Calculated properties

r²SCAN gives Zr5Zn3 (Cmmm) a unscreened plasma energy of free electrons of 2.96 eV, a least unscreened plasma energy over polarisations of 2.53 eV, a lowest plasmon of 15.11 eV, a plasmonic quality −ε1/ε2 at 633 nm of 0.28, a sunlight absorbed by an opaque piece of 39 % and a daylight through a 10 nm film of 24 %.
r²SCAN predicts that Ba2Au3Zn4Al (P-4m2) has a unscreened plasma energy of free electrons of 4.04 eV, a least unscreened plasma energy over polarisations of 2.80 eV, a lowest plasmon of 9.50 eV, a plasmonic quality −ε1/ε2 at 633 nm of 0.67, a sunlight absorbed by an opaque piece of 33 % and a daylight through a 10 nm film of 28 %.
r²SCAN predicts that Sc4PdAgZn2 (R-3m) has a unscreened plasma energy of free electrons of 4.79 eV, a least unscreened plasma energy over polarisations of 4.68 eV, a lowest plasmon of 12.69 eV, a plasmonic quality −ε1/ε2 at 633 nm of 0.18, a sunlight absorbed by an opaque piece of 44 % and a daylight through a 10 nm film of 46 %.
r²SCAN predicts that Nb3S4 (P6_3/m) has a unscreened plasma energy of free electrons of 1.72 eV, a least unscreened plasma energy over polarisations of 0.87 eV, a lowest plasmon of 21.92 eV, a sunlight absorbed by an opaque piece of 58 %, a daylight through a 10 nm film of 31 % and a width of hyperbolic range of 0.00 eV.
r²SCAN predicts that TiMoIr6 (P-6m2) has a unscreened plasma energy of free electrons of 4.88 eV, a least unscreened plasma energy over polarisations of 4.63 eV, a sunlight absorbed by an opaque piece of 38 %, a daylight through a 10 nm film of 8 %, a width of hyperbolic range of 0.00 eV and a mean interband ε2 from 800 to 2500 nm of 38.
r²SCAN gives PdCuZn (I4mm) a unscreened plasma energy of free electrons of 7.16 eV, a least unscreened plasma energy over polarisations of 6.78 eV, a lowest plasmon of 11.98 eV, a plasmonic quality −ε1/ε2 at 633 nm of 0.87, a sunlight absorbed by an opaque piece of 27 % and a daylight through a 10 nm film of 35 %.
r²SCAN gives Sr2Au4InGe3 (P-4m2) a unscreened plasma energy of free electrons of 5.12 eV, a least unscreened plasma energy over polarisations of 4.63 eV, a lowest plasmon of 12.50 eV, a plasmonic quality −ε1/ε2 at 633 nm of 0.26, a sunlight absorbed by an opaque piece of 38 % and a daylight through a 10 nm film of 34 %.
r²SCAN gives HfRh4Zn2Al (P4/mmm) a unscreened plasma energy of free electrons of 4.05 eV, a least unscreened plasma energy over polarisations of 3.98 eV, a lowest plasmon of 17.54 eV, a sunlight absorbed by an opaque piece of 47 %, a daylight through a 10 nm film of 23 % and a width of hyperbolic range of 0.00 eV.